First-principles data

harmonic transition-state theory on RPBE//rev-vdW-DF2 run on the reaction Al(CH3)3Cl* + Cu* → Al(CH3)2Cl* + Cu(CH3)* on Cu(111) (remark: the saddle is only one stage's, and another may be higher; DFT didn't follow the whole path) finished: log10 of the site-normalized forward rate constant in s⁻¹ at unit coverages, 200 °C = 13.0, log10 of the site-normalized forward rate constant in s⁻¹ at unit coverages, 300 °C = 12.9, log10 of the site-normalized forward rate constant in s⁻¹ at unit coverages, 400 °C = 12.8